Computed values

At the r2SCAN+SOC level, Ag3Cu (P4/mmm, #123) shows an energy of formation of 0.06 eV per atom.